Mo3Si in Fm-3m, In atom occupying a Si lattice site (In_Si), substituted fraction x = 1/8 | DFT-r2SCAN | density of states within about 0.4 eV of the Fermi energy 0.714 states/eV per atom
Sn3Si5 in R3m, neutral Si vacancy defect (Vac_Si) (site 3 of 5), supercell of 32 atoms | RPBE | density of states within about 0.4 eV of the Fermi energy 0.086 states/eV per atom